Task: estimate the r2SCAN meta-GGA result for Lu<sub>3</sub>Ru (#62) (cell edges c, a, b in order of increasing length).
Answer: lattice constant a 7.168 Å, lattice constant b 8.832 Å and lattice constant c 6.128 Å

Task: estimate the one-shot HSE06 on r2SCAN+rVV10 orbitals and geometries result for a vacuum-separated ZrO<sub>2</sub> (010) slab containing 6 cation planes and constructed from the non-centrosymmetric orthorhombic structure (space group Pca2_1) (polar axis: c, adsorbed H<sub>2</sub>O: 2 per face, cell area: 27 Å²) (remark: not checked against measurements).
Answer: energy relative to the bulk monoclinic (P21/c) phase and free H2O at 0 K 47.9 meV per cation and energy of the crystal that it was cut from relative to the bulk monoclinic (P21/c) phase 62.4 meV per cation

Task: estimate the r2SCAN+rVV10 with spin–orbit coupling result for Cr_Te defect in a free-standing 2H-MoTe<sub>2</sub> monolayer (remark: such values missed their lab check).
Answer: transition level above valence band (+1/0) -0.08 eV, transition level below conduction band (+1/0) 1.12 eV, transition level relative to the vacuum level (+1/0) -5.02 eV, transition level above valence band (0/-1) 0.55 eV, transition level below conduction band (0/-1) 0.48 eV and transition level relative to the vacuum level (0/-1) -4.39 eV

Q: What does rev-vdW-DF2 with spin-orbit coupling give for a stack of α-In2Se3-type In2S3 (fourfold side up), α-In2Se3-type In2S3 (fourfold side down) and α-In2Se3-type In2S3 (fourfold side down) (bottom to top) in AcBbA BaAcB AbBcA stacking (sites lettered from the bottom, anions in capitals) (remark: not checked against measurements; rough, as the gap is nearly or fully closed)?
A: The valence band maximum relative to the vacuum above (at 0.29 of the way from Γ to M) is -7.187 eV, the share of the valence band maximum on layer 1 from the bottom is 0.00 %, the share of the valence band maximum on layer 2 from the bottom is 0.00 %, the share of the valence band maximum on layer 3 from the bottom is 100 %, the conduction band minimum relative to the vacuum above (at 0.07 of the way from Γ to K) is -7.219 eV and the share of the conduction band minimum on layer 1 from the bottom is 9 %.

Task: estimate the r2SCAN+rVV10 result for CoCp2 adsorbed on TiN(111), with a full layer of O in the places of the next N (intact molecule, surface coverage 1.08 nm^-2) (remark: an idealized termination).
Answer: shortest nonbonded distance from adsorbate H to surface Ti 3.01 Å, largest change in Co-C bond length on adsorption -0.086 Å and largest change in C-C bond length on adsorption 0.023 Å

Q: What does RPBE//rev-vdW-DF2 give for the cyclo-C(CH<sub>2</sub>CH<sub>3</sub>)CH<sub>2</sub>CH<sub>2</sub>CH<sub>2</sub>CH<sub>2</sub>CH adsorption structure on Ru(0001) (remark: the same calculation in rev-vdW-DF2 missed its lab check)?
A: The adsorption energy (negative if bound) is 0.44 eV and the formation energy (against CH4(g) and H2(g)) is 7.94 eV.

Task: estimate the rev-vdW-DF2 result for CH<sub>3</sub>CCH adsorbed on the Rh(211) surface (remark: this method missed its lab check on binding energies).
Answer: harmonic free energy of adsorption at 10 Pa (200 °C) -1.78 eV, harmonic free energy of adsorption at 10 Pa (300 °C) -1.51 eV and harmonic free energy of adsorption at 10 Pa (400 °C) -1.24 eV

Task: estimate the LC-ωPBE-D3(BJ)/SMD//B3LYP-D4 result for water-induced Ga–O bond scission in aqueous GaF<sub>2</sub>(H<sub>2</sub>O)-OGa(OH)<sub>2</sub>(H<sub>2</sub>O) (a molecular model of Ga<sub>2</sub>O<sub>3</sub>) (hydrolysis in pure water, 3 additional explicit water molecules) (remark: this method missed its lab check; the metal has fewer neighbors than in many solids, so may react far more easily than its film; the metal may hold too few waters; ωB97M-V's barriers on metals are below measured ones; forms with a further bridge, which can be much lower, were left out).
Answer: Gibbs energy barrier at 25 °C (largest rise from the reactants or any minimum reached first) 36.8 kJ/mol and log10 of the Eyring rate per bond in s⁻¹ (25 °C, in pure water) 6.4